DFT results

Ge(100)-(2×1), with one H on each dimer atom, surface Ge atom (bonded to 3 Ge, and to C of the adsorbate; level with the adsorbate-free surface's top heavy atom) beside the adsorbed product of the step Ge-H* + ZnEt2 → Ge-Et* + ZnHEt, coverage 0.78 per nm² | PBEsol ΔSCF on r²SCAN+rVV10 geometries (remark: a 3p hole stands in for the 3d one; the product may have lower forms) | Ge 3d5/2 binding energy (referenced to the vacuum level of the adsorbate-free surface, calibrated to one measured line) 33.76 eV | Ge 3d5/2 binding energy shift relative to the substrate peak 0.06 eV